HSE06 on r2SCAN geometries gives Te on As's site at the As core of the 30° Shockley partial in GaAs (gallium arsenide) in F-43m (Burgers vector 1/6⟨112⟩, line along ⟨110⟩, glide plane (111), core structure: glide set, with its core atoms paired along the line, one defect per 16.0 Å of line) (remark: the same calculation in r2SCAN missed its lab check in Si; the core shifts or is rebuilt, so it depends on the defects' spacing; includes the potential of a charged line, which depends on the cell) a defect–dislocation interaction energy, attraction counted as positive, Fermi energy 0.12 eV above the valence band edge of 0.03 eV and a defect–dislocation interaction energy, attraction counted as positive, Fermi energy 0.93 eV above the valence band edge of 0.89 eV. RPBE on PBEsol geometries gives Pd on Cu's site at the 1/2⟨110⟩ 60° dislocation in Cu in Fm-3m (Burgers vector 1/2⟨110⟩, line along ⟨110⟩, glide plane (111), one defect per 7.6 Å of line) (remark: the same calculation in r2SCAN missed its lab check) an E_b to the dislocation, positive if attractive of 0.13 eV. r²SCAN gives interstitial Ti at the Lomer edge dislocation in Si (silicon) in Fd-3m (Burgers vector 1/2⟨110⟩, line along ⟨110⟩, glide plane (001), core structure: 5/7 ring, one defect per 15.4 Å of line) (remark: this method missed its lab check; the clean core has a lower form, which was corrected for; the crystal between the cell's cores is strongly sheared) a defect–dislocation interaction energy at defect charge q = +1, with attraction counted as positive of 0.32 eV and a defect–dislocation interaction energy at defect charge q = 0, with attraction counted as positive of 0.74 eV. dielectric-dependent r2SCAN hybrid on r2SCAN geometries gives interstitial Si at the Si core of the Frank partial of vacancy type in SiC in P63mc (4H polytype, Burgers vector 1/4[0001], line along ⟨11-20⟩, fault plane (0001), lowest core structure found, one defect per 12.3 Å of line) (remark: the same calculation in r2SCAN missed its lab check in Si; the core shifts or is rebuilt, so it depends on the defects' spacing) a binding energy to the dislocation (positive = attractive) for a mid-gap Fermi level, charge state +1 at the core and +2 in the bulk of 5.92 eV. HSE06 on r2SCAN geometries predicts that O on N's site at the threading screw (c-type) dislocation in GaN in P63mc (Burgers vector [0001], line along [0001], lowest core structure found, one defect per 10.4 Å of line) (remark: the same calculation in r2SCAN missed its lab check in Si) has a defect–dislocation interaction energy at defect charge q = +1, with attraction counted as positive of 1.22 eV. GGA-PBEsol predicts that In on Al's site at the 1/2⟨110⟩ edge dislocation in Al (aluminum) in Fm-3m (b = 1/2⟨110⟩, line direction ⟨112⟩, slip plane (111), defect spacing of 9.8 Å along the line) (remark: the same calculation in r2SCAN missed its lab check) has an E_b to the dislocation, positive if attractive of 0.36 eV. GGA-PBEsol gives Sn on Mo's site at the 1/2⟨111⟩ screw dislocation in Mo (molybdenum) in Im-3m (b = 1/2⟨111⟩, ξ ∥ ⟨111⟩, defect repeated periodically every 8.1 Å along the line) (remark: the same calculation in r2SCAN missed its lab check in other metals) an E_b to the dislocation, positive if attractive of 0.58 eV.